compound  symmetry  method  lowest zone-center optical phonon frequency (negative if imaginary) [1/cm]
InB4P2As3  Imm2  PET-MAD-S 1.6 (machine-learned potential)  78.30